Calculated properties

compound, space group, functional, remark, result
tetragonal Pd4SrSbAs2, "P4/mmm, #123", r2SCAN, -, shear modulus 28.5 GPa; modulus of elasticity in tension 78.3 GPa; Poisson ratio 0.37; crystal density 8.26 g/cm³; bulk modulus −V(∂P/∂V) 104 GPa; A^U 0.72
orthorhombic silver palladium chloride Ag2PdCl4, "Cmce, #64", r2SCAN shifted to the HSE06 gap, -, "computed blueshift of the absorption onset from the bandgap 0.22 eV; direct absorption onset at α = 10 μm⁻¹ 3.10 eV; 589 nm absorption coefficient due to k-conserving transitions 0.00 per μm; ideal solar cell efficiency η (thickness L = 0.5 μm, direct absorption) 10.7 %"
Cs2U3ReO12, R-3m, r2SCAN+U, -, electron eff. mass (ab plane) 5.5 mₑ; me*[001] 12 mₑ
cubic iron ruthenium aluminum silicide FeRuAlSi, "F-43m, #216", r2SCAN, -, net spin moment 0.0 μB/atom
monoclinic CsDy(C2O4)(SO4)·H2O, "P21/c, #14", r2SCAN+rVV10, 4f levels left out, convex hull distance ΔE_hull 11 meV/atom; crystal density 3.96 g/cm³
monoclinic NdS3O11H, "P21/c, #14", r2SCAN, -, electron effective mass at 14° from the normal to the ab plane 2.5 mₑ; electron effective mass along a direction 14° from [100] 4.3 mₑ; me* along b 4.9 mₑ
orthorhombic barium bismuth oxide Ba4Bi3O11, "Amm2, #38", r2SCAN, -, "ħω_p 1.30 eV; rms electron group velocity at EF 2.77 ×10⁵ m/s; ρλ 83.1 ×10⁻¹⁶ Ω m²; ωp,min 0.30 eV; ωp,max 1.60 eV; ρλ product along the best axis 56.4 ×10⁻¹⁶ Ω m²"
tetragonal Ag-Au-Ga compound AgAu7Ga2, "I4/mmm, #139", r2SCAN, -, "ħω_p 7.46 eV; rms electron group velocity at EF 11.7 ×10⁵ m/s; ρλ 10.7 ×10⁻¹⁶ Ω m²; ωp,min 7.45 eV; ωp,max 7.46 eV; ρλ product along the best axis 10.6 ×10⁻¹⁶ Ω m²"
trigonal strontium aluminum hafnium oxide Sr3Al2HfO8, "P-3m1, #164", r2SCAN, -, shear modulus 63.7 GPa; modulus of elasticity in tension 161 GPa; Poisson ratio 0.27; crystal density 5.35 g/cm³; bulk modulus −V(∂P/∂V) 116 GPa; A^U 0.39
monoclinic RbCr(C2O4)2·2H2O, "C2/m, #12", r2SCAN+U, -, C 2p orbital occupancy per atom 1.9; DOS-weighted average of E − E_VBM over occupied C 2p states -6.50 eV; O 2p orbital occupancy per atom 4.8; DOS-weighted average of E − E_VBM over occupied O 2p states -3.87 eV
rhombohedral Co-Ni-Ir-Al compound Co2NiIrAl4, "R-3m, #166", r2SCAN, -, mean atoms-in-molecules (AIM) charge on Co -1.27 e; mean atoms-in-molecules (AIM) charge on Ni -1.94 e; mean atoms-in-molecules (AIM) charge on Ir -3.65 e; mean atoms-in-molecules (AIM) charge on Al 2.03 e
rhombohedral silver antimonide AgSb3, "R-3m, #166", r2SCAN+rVV10, -, lightness (L*) 93; redness (a*) -1; CIELAB b* -1; C* (CIELAB color) 1
orthorhombic thallium chromium oxide TlCrO4, "Pnma, #62", r2SCAN, -, hole effective mass along the a axis 2.6 mₑ; hole mass parallel to the c-axis 4.8 mₑ; effective mass of holes in the b direction 15 mₑ
ZrSe2, R-3m, r2SCAN+rVV10, -, electron eff. mass (ab plane) 0.37 mₑ; me*[001] 0.78 mₑ
triclinic manganese molybdenum fluoride MnMoF6, "P-1, #2", r2SCAN+U shifted to the HSE06 gap, -, refractive index at 589 nm for light polarized at 39° to b 1.59; refractive index n at 32° from [100] (λ = 589 nm) 1.63; 589 nm refractive index for polarization 41° off the c-axis 1.79
BaCu5As3, Cmcm, r2SCAN, -, unscreened intraband plasma energy 3.42 eV; unscreened plasma energy (minimum over polarisation directions) 2.20 eV; lowest plasmon energy ħω_pl 13.84 eV; αs (opaque sample) 53 %; T_lum (film thickness 10 nm) 32 %; hyperbolic window width 0.00 eV